Calculated properties

pristine Ru(0001), Cl atom (bonded to 3 Ru of the surface; one of 3 alike) of reacted Si2Cl6 (split into ClSi (on Ru), 3 × Cl (on Ru) and Cl2Si (on Ru)), adsorption density 0.99 nm⁻² by r2SCAN on r2SCAN+rVV10 geometries (remark: other products may be lower) → Bader effective charge of chlorine in the ground state -0.45 e, Bader charge on Cl in the core-hole state, including the charge of the hole -0.02 e, number of electrons gained by the adsorbate on core-hole formation from Bader analysis, which overestimates the charge transfer 0.71, spread of the Cl 2p3/2 initial-state shifts across like atoms (highest minus lowest) 0.36 eV